{"formula": "grain-boundary diffusion of H along the Σ11 (113)[1-10] symmetric tilt boundary of fcc Cu", "xc": "r²SCAN", "remark": "this method missed its lab check", "segregation energy from its most stable site in bulk Cu (negative if bound) [eV]": -0.11}